DFT results

When the reaction Si-O + HF → Si-F + H-O of one molecule with one Si-O bond in organosilicate glass (SiCOH) with CH2 as a quarter of its bridges (modelled as Si32C16O48H32) (at one 1.63 Å bond picked as typical, with the attacked Si bonded to 4 O, and the leaving O to 2 Si at an angle of 144° to the bond) is calculated with PBE0-D3(BJ) on r2SCAN+rVV10 geometries (remark: the glass is a bond-switching model), the computed gap of the cell at Γ (before the molecule comes) is 7.01 eV, the computed gap of the cell at Γ (with the molecule beside it, before it reacts) is 7.06 eV and the computed gap of the cell at Γ (in the product) is 7.07 eV.
We ran harmonic transition-state theory on r2SCAN+rVV10//rev-vdW-DF2 on the reaction Al(hfac)Cl* → AlCl* + hfac* on Al-terminated θ-CuAl2(001) (hfac: hexafluoroacetylacetonate) (remark: the same calculation in rev-vdW-DF2 missed its lab check on barriers; the surface itself rearranges; DFT didn't follow the whole path) and found that its log10 of the backward rate constant in s⁻¹ (300 °C, per site at unit coverages) is 10.0.
We ran r2SCAN on HSE06 geometries on the point defect B(Hf) in m-HfO₂ (charge +1, spin 1, about C1 symmetry, nucleus: Hf with 7 O at 2.03 to 2.25 Å, 6.3 Å from the atom with the most spin) (remark: a lower, rearranged state exists) and found that its net spin on the atom (in its Voronoi cell) is 0.008 electrons.
We ran DFT (r2SCAN) on an added K atom in a-Ga₂O₃ (charge state +1, averaged over the lowest-energy site in each cell) (remark: this method missed its lab check; a learned potential made the glass) and found that its distance from K to its nearest atom is 2.54 Å.
We ran DFT (r2SCAN) on an O atom (bonded to 2 In and 1 Zn; 3.19 Å from the defect) at interstitial H (charge +1; as a hydroxyl; nearest metals Zn at 2.5 Å, Zn at 2.6 Å, In at 2.8 Å, Zn at 2.9 Å and Zn at 3.0 Å) in amorphous InGaZnO_x (In/Ga/Zn molar ratio 2/1/2) (remark: such values missed their lab check; a learned potential made the glass) and found that its quadrupole coupling C_Q of ¹⁷O is 5.93 MHz and its field-gradient asymmetry η is 0.49.
When the aqueous reaction Si(NH₂)₂(OH)-N(SiH₃)₂ + HF + H₃O⁺ (Si–N cleavage, silicon nitride cluster model) (3 additional explicit water molecules, 1 M preassociated etchant, associative pathway) is calculated with ωB97M-V/SMD//B3LYP-D4 (remark: this method missed its lab check), the electronic energy of the product complex relative to the separated reactants is -213.7 kJ/mol.
When a pair of neutral Ca and Ni atoms in vacuum (lowest-lying state found, central collision (b = 0), energy in the centre-of-mass frame) is calculated with scalar-relativistic CCSD(T) (remark: not checked against measurements), the distance of closest approach (at 1 eV) is 1.647 Å, the distance of closest approach (at 3 eV) is 1.527 Å, the distance of closest approach (at 10 eV) is 1.345 Å, the distance of closest approach (at 30 eV) is 1.147 Å, the distance of closest approach (at 100 eV) is 0.904 Å and the distance of closest approach (at 300 eV) is 0.697 Å.
When the reaction CH3N* → CH2N* + H* on Si-terminated ZrSi2(021) (axes c < a < b) is calculated with RPBE//rev-vdW-DF2 (remark: not checked against measurements), the reaction energy (each species adsorbed separately) is 0.37 eV.